Computed values

According to r2SCAN, WSe2 containing 10^20.3 Nb atoms/cm³, grown at 1100 °C and anion richness 0.9 (0 = anion-poor, 1 = anion-rich) (remark: an upper limit) has a log₁₀ of the charge carried by compensating defects in e per cm³ of 12.
At the LDA level, TiN/HfO2/SiO2 (t_HfO2 = 1.8 nm, t_SiO2 = 0.75 nm) shows a VGS(th) of -0.403 V, a channel sheet density Ns of 17.4 10¹²/cm², an effective work function of 3.80 eV and an ideal work of separation of 3.40 J m⁻².
At the PBEsol level, SiO2: α-quartz with 1 N and 3 O added, in charge state −1, structure bf0919 shows an E − E_initial of -1.85 eV.
At the DFT (r2SCAN) level, the (01-12) face of rhombohedral scandium indium fluoride ScInF6 (space group R-3) (against: InP) shows a semilocal ionization energy of 11.05 eV and an electron affinity at the semilocal level of 4.14 eV.
At the DFT (r2SCAN) level, orthorhombic lithium calcium hydride LiCaH3 (space group Pnma) shows a volume of 10 A^3/atom.
At the RPBE level, the (110) surface of RhCu6Au (space group Cmmm) shows a DFT-RPBE adsorption energy E_ads of C of 2.24 eV.
At the r2SCAN+rVV10 level, the (0 1 0) face of monoclinic NiFe2As2Te4 (space group P21/c) (without spin polarization) shows a surface energy σ of 0.8 J m⁻².
According to DFT (r2SCAN), trigonal cobalt nickel gallium germanide CoNiGa2Ge (space group P3m1) has a mass density of 8.14 g/cc, a ΔE vs. competing phases of 23 meV atom⁻¹, an E_coh of 4.04 eV per atom and a total DOS at the Fermi energy of 0.27 per eV per atom.
At the DFT (r2SCAN) level, the (1 0 0) face of monoclinic cesium tantalum niobium sulfide CsTaNbS4 (space group P21/m) shows a surface energy σ of 0.4 J m⁻².
At the DFT (r2SCAN) level, Hg3PCl3 (space group P-3m1) shows a calculated Eg^dir of 1.87 eV.
At the DFT-PBE level, trigonal La-Ni compound La2Ni3 (space group P-3m1) shows a net magnetic moment μ of 0.0 μB/atom.
According to PBEsol, GaN: GaN with 1 C, 1 Mg and 1 H added, and 1 Ga and 2 N removed, structure df3cfd has an E − E_initial of -1.19 eV.